DFT results

Task: estimate the DFT (PBEsol) result for orthorhombic ordered Cd0.8Hg0.2S0.8Te0.2 (Imm2, orthorhombic).
Answer: shear modulus (Hill average) 16.00 GPa, Young's modulus (Hill average) 43.85 GPa, Poisson's ratio (Hill average) 0.370, longitudinal speed of sound in a polycrystal 3.711 km/s and transverse speed of sound in a polycrystal 1.684 km/s

Q: What does DFT-LDA give for monoclinic ordered CrAl0.5In0.5Se3 (Cm, monoclinic) (spin-restricted)?
A: The theoretical band gap is 0.00 eV.